Computed values

r2SCAN + transition-state theory with r2SCAN vibrations predicts that a missing silicon atom on the C11b WSi2(103) surface terminated by a mixed silicon–tungsten layer (ideal cut) (remark: this method missed its lab check on pure metals' adatoms; this ideal face wouldn't be stable in equilibrium; may not be converged with the cell's size) has a lg(δD) for surface mass transport, δD in cm³/s, T = 100 °C, across [010], stoichiometric crystal of -48.0, a lg(δD) for surface mass transport, δD in cm³/s, T = 300 °C, across [010], stoichiometric crystal of -34.4 and a lg(δD) for surface mass transport, δD in cm³/s, T = 400 °C, across [010], stoichiometric crystal of -30.6.